Calculated properties

compound	case	functional	remark	activation energy of non-dissociative desorption at 250 °C (Arrhenius) [eV]	base-10 logarithm of the rate constant for desorption of the intact molecule in s⁻¹ at 150 °C	base-10 logarithm of the rate constant for desorption of the intact molecule in s⁻¹ at 250 °C	base-10 logarithm of the rate constant for desorption of the intact molecule in s⁻¹ at 350 °C
amorphous SiO2 with 4.1 OH per nm²	tetraisopropoxohafnium adsorbed on a full inhibitor layer of bis(dimethylamino)dimethylsilane (bound by SiMe2(NMe2)2 + H* → SiC4H12N* + C2H7N; 2.1 per nm²), less one molecule per cell,, 1.45 nm² cell	transition-state theory on ωB97M-V//r2SCAN+rVV10	not checked against measurements; crowded by its periodic images; one patch of a glass that a learned potential made; the reference layer relaxed to a lower form; the slab has a lower form; with estimated vibrations	1.21	5.5	8.2	10.1